Q: What does HSE06 give for Si on C's site next to vanadium (V, which isn't a vacancy) on Si's site in 4H-SiC (P63mc) (4H polytype, charge -1, spin 1, on the quasi-cubic site of C and the quasi-cubic site of Si, about C3v symmetry, nucleus: Si with 4 C at 1.89 to 1.91 Å, 4.33 Å from the atom with the most spin) (remark: the isotropic part lacks core polarization)?
A: The isotropic HFCC of ²⁹Si is 2.07 MHz and the anisotropic part b of the silicon-29 hyperfine interaction (where A∥ = a + 2b) is 0.11 MHz.